Calculated properties

crystal; symmetry; case; theory; remark; result
D024 HfPt3; -; DFT-r2SCAN optimised crystal structure; HSE06; -; "product of bulk resistivity and electron mean free path for current along a, with constant mean free path 96.9 ×10⁻¹⁶ Ω m²; resistivity–mean free path product for transport along c, constant-λ approximation 49.7 ×10⁻¹⁶ Ω m²; ρ0λ from the directionally averaged conductivity in the constant-mean-free-path approximation 73.6 ×10⁻¹⁶ Ω m²"
gaseous TiCl3(OSiH3)⁺; -; doublet, cation of: trichloro(siloxo)titanium; ωB97X-D3(BJ); the ion is at best metastable; zero-point vibrational energy 0.927 eV
cyclo[CH2CH2CHCHCH] adsorbed on Ni(111); -; -; rev-vdW-DF2; this method missed its lab check; formation energy (reference species: CH4(g), H2(g)) 4.03 eV
gas-phase dissociative ionization e⁻ + SnF4(NCMe) → SnF3(NCMe)⁺ + F + 2 e⁻; -; NCMe: acetonitrile; r2SCAN-D4//ωB97X-D3(BJ); not checked against measurements; 0 K thermochemical limit for the reaction 12.15 eV
Mo(110) (clean surface); -; C atom (bonded to 3 H and C) of intact adsorbed BuNH2, areal coverage of 0.89 per square nanometer; r2SCAN ΔSCF on r2SCAN+rVV10 geometries; "not checked against measurements; the hole is probably overscreened in this small cell"; "core-level C 1s binding-energy shift (relative to C bonded to 3 H and C in gaseous BuNH2, after adding the adsorbate-free surface's work function) -0.96 eV; final-state (screening) part of the C 1s shift (relative to C bonded to 3 H and C in gaseous BuNH2, after adding the adsorbate-free surface's work function) -1.92 eV"
Si2N2O; Cmc21; vacancy of Si, net spin 0 μB at charge -2 and 1 μB at charge -3, in a metastable form at charge -2; r2SCAN; "a lower electronic state was found; one vibration describes it poorly; such barriers missed their lab check, and real ones can be far lower"; classical electron capture barrier at charge -2 from the configuration coordinate diagram 0.06 eV
amorphous SiO2 surface bearing 4.1 OH groups per nm²; -; reaction O-H* + SiMe2(tBu)(NMe2) → O-SiMe2(tBu)* + HNMe2 (SiMe2(tBu)(NMe2) = (tert-butyl)(dimethylamino)dimethylsilane), in-plane cell area 1.45 nm²; HSE06-D3(BJ)//r2SCAN+rVV10; "not checked against measurements; one patch of a glass that a learned potential made; the slab has a lower form"; "E(adsorbed products) − E(separated reactants) -1.59 eV; ΔE_rxn (separated reactants → separated products) -1.19 eV; energy required to desorb the gaseous product 0.40 eV"
3C-CSi; F-43m, no. 216; carbon-site palladium (Pd_{C}), N_defect = 1e20 cm^-3, charge state +2, free-carrier scattering omitted; HSE06 (partly with r2SCAN force constants) + T-matrix and Boltzmann transport; "the same calculation in r2SCAN missed its lab check on dopants that give free carriers; the defect's scattering is probably a little low; may not be converged in the phonon mesh; from a small supercell, whose images affect the defect strongly"; phonon thermal conductivity at room temperature with defect-induced force-constant changes but no mass difference 267 W m-1 K-1
AlHI(ads) → AlH(ads) + I(ads) on the Cu(111) surface; -; -; optB88-vdW//rev-vdW-DF2; "this method puts whole depositions too far uphill; an adsorbate has partly split"; energy change of the surface reaction, each species adsorbed on its own -0.03 eV
surface V_Si on NiSi(010) (MnP prototype, Ni/Si termination); -; unreconstructed surface; r2SCAN; "not checked against measurements; its lowest form is 2 × Si vacancy plus Si on Ni's site plus Ni adatom; a lower form of the defect may exist; this ideal face wouldn't be stable in equilibrium"; "Vineyard pre-exponential factor of the jump rate along [100] 100 THz; TS imaginary frequency, magnitude, [100] direction 2.6 THz"
amorphous InGaZnO4 (a-InGaZnO4); -; "O atom (neighbours In at 2.11 Å (which has 5 O), In at 2.12 Å (5 O), In at 2.13 Å (5 O); 2.81 Å from the defect) at an O vacancy (charge 0; the missing O was bonded to 1 In, 1 Ga and 1 Zn; nearest metals Ga at 1.7 Å, Zn at 1.8 Å, In at 2.4 Å, Zn at 3.2 Å and In at 3.4 Å)"; r2SCAN with a full core hole; "such values missed their lab check; a learned potential made the glass"; "O K-edge XAS onset shift vs. the same atom in the defect-free structure 0.02 eV; O K-edge absorption centroid shift relative to the same atom without the defect 0.03 eV"
TaN; P-6m2; WC-type structure, in tension along [0001], other stresses relaxed; r2SCAN; past the first instability in r2SCAN; "d(Ta–N) of the most stretched bond at tensile strain ε = 32.5% 2.534 angstrom; d(Ta–N) of the most stretched bond at tensile strain ε = 35% 2.561 angstrom; d(Ta–N) of the most stretched bond at tensile strain ε = 37.5% 2.587 angstrom"
vapor-phase conversion of IrF6 and Al(C2H5)3 into Ir(C2H5)F5 and Al(C2H5)2F by exchange of ligands; -; -; ωB97X-D3(BJ); -; "change in entropy from reactants to products at 298 K and 1 bar 39.2 J/(mol K); zero-point energy difference (products minus reactants) 1.3 kJ mol⁻¹"
amorphous In-Ga-Zn oxide (In:Ga:Zn = 4:1:1); -; "In atom (neighbours O at 2.03, 2.10, 2.14, 2.24 and 2.35 Å; nearest metal In at 2.83 Å; 2.26 Å from the defect) at an O vacancy (charge +1; the missing O was bonded to 3 In; nearest metals In at 1.8 Å, In at 2.3 Å, In at 2.7 Å, In at 3.8 Å and In at 3.9 Å)"; r2SCAN; "not checked against measurements; a learned potential made the glass; it may ionize in a larger cell; this method's Ga and In couplings were 30 to 70% too small in two measured radicals; the isotropic part lacks core polarization; this form is never the stable one in HSE06"; "isotropic hyperfine constant A_iso of ¹¹⁵In 1235 MHz; ¹¹⁵In hyperfine interaction along the principal axis of weakest coupling 1201 MHz; middle eigenvalue of the In-115 hyperfine matrix (ordered by magnitude) 1203 MHz; largest-magnitude principal value of the ¹¹⁵In hyperfine tensor 1301 MHz"
reaction [TaO(OH)4(H2O)]⁻(aq) ⇌ [TaO(OH)5]²⁻(aq) + H⁺(aq); -; -; r2SCAN-D4/SMD//B3LYP-D4 with no outer waters and a literature proton hydration energy; "the same calculation in ωB97M-V/SMD missed its lab check; the method's mean absolute error on like measurements is 4.0 log units"; pK_a at 25 °C 15.1
M-phase (P21/c) HfO2 (100) film with 6 layers of metal ions and vacuum on both sides; -; 2 O per face in a 27 Å² surface unit cell, each replaced with 2 F; LDA on r2SCAN+rVV10 geometries; not checked against measurements; "E_surf (mean of both faces, relative to the crystal and free HF and H2O at 0 K) -0.83 J m⁻²; energy with respect to the bulk monoclinic (P21/c) phase and isolated HF and H2O molecules at 0 K -235.7 meV per cation; E(products) − E(reactants) per O replaced by 2 F when the clean slab reacts with HF and liberates H2O -2.435 eV; unsigned vacuum potential jump ΔV_vac between opposite faces 0.00 eV"
amorphous indium gallium zinc oxide with an atomic ratio of In:Ga:Zn = 4:2:3; -; "O atom (bonded to 1 In and 2 Ga; 3.39 Å from the defect) at an O vacancy holding one H (charge +1; as H on metal; the missing O was bonded to 2 In and 2 Ga; nearest metals Ga at 1.8 Å, Ga at 2.1 Å, In at 2.5 Å, In at 2.5 Å and Zn at 3.2 Å)"; HSE06 on r2SCAN geometries; "such values missed their lab check; a learned potential made the glass"; electric quadrupole coupling constant C_Q of the O-17 nucleus 5.75 MHz
•Ge≡Ge3 defect near the HfO2/Ge(001) interface; -; 0.4 Å into the Ge from interface 1, the upper (001) face of Ge against HfO2, Fermi level at the VBM of Ge, against H2 molecules; HSE06; "one site in one model; a nearby site is lower; a lower state of another sort isn't counted; not checked against measurements"; formation energy of the defect in charge state +1 relative to the same site passivated by hydrogen 0.78 eV
gas-phase reaction NiHCl → Ni + HCl; -; -; ωB97M-V//PBE0-D3(BJ); "not checked against measurements; the program warned about an electronic state"; "Δ‡H at 298 K (one step) 179.8 kJ mol⁻¹; activation Gibbs energy ΔG‡ at 298 K and 1 bar for a single step 180 kJ mol⁻¹; activation Gibbs energy ΔG‡ at 500 K and 1 bar for a single step 180 kJ mol⁻¹; activation Gibbs energy ΔG‡ at 700 K and 1 bar for a single step 181 kJ mol⁻¹"
W(110) (clean surface); -; "C atom (in C2H6N; bonded to 3 H and N; one of 2 alike) of the adsorbed product of the step Ti(NMe2)4 → Ti(NMe2)3* + NMe2*, areal coverage of 0.88 per square nanometer"; PBEsol ΔSCF on r2SCAN+rVV10 geometries; "not checked against measurements; the product may have lower forms"; C 1s core-level shift (CLS) from C bonded to 3 H and one N in an isolated TDMAT molecule, referred to the vacuum level by adding the adsorbate-free slab's work function -0.65 eV
amorphous indium gallium zinc oxide with an atomic ratio of In:Ga:Zn = 10:1:1; -; "In atom (bonded to 6 O; 3.73 Å from the defect) at interstitial H (charge +1; as a hydroxyl; nearest metals In at 2.6 Å, In at 2.6 Å, In at 3.0 Å, In at 3.1 Å and In at 3.2 Å)"; HSE06 on r2SCAN geometries; "such values missed their lab check, which had only other elements; a learned potential made the glass; includes a lasting rearrangement of the glass"; indium-115 quadrupolar coupling C_Q 240 MHz
the gas-phase reaction SeH(OtBu) → Se + tBuOH; -; -; ωB97M-V//PBE0-D3(BJ); not checked against measurements; "ΔH_298K for the reaction 86.6 kJ mol⁻¹; G(products) − G(reactants) at 298 K and 1 bar 50 kJ mol⁻¹; G(products) − G(reactants) at 500 K and 1 bar 24 kJ mol⁻¹; G(products) − G(reactants) at 700 K and 1 bar -1 kJ mol⁻¹"
one Cs atom on free-standing monolayer 1H-MoSe2 with two Se vacancies, one in each face and as close as they can be; -; -; HSE06+rVV10 on r2SCAN+rVV10 geometries; "not checked against measurements; assumes that the spin changes freely"; activation energy for penetration of the sheet from the site where it lands 4.10 eV
polar orthorhombic (Pca21) HfO2 with Mg on 3.12% of the cation sites and compensating vacancies on 1.56% of the O sites; -; (111) film at 0% biaxial strain, one quasi-random Hf31MgO63 cell, uniform polarization reversal through the tetragonal structure; r2SCAN+rVV10; the tetragonal structure is distorted; "transition-state cell volume normalized per cation site 33.09 Å3; calculated band gap (at the transition state) 4.72 eV"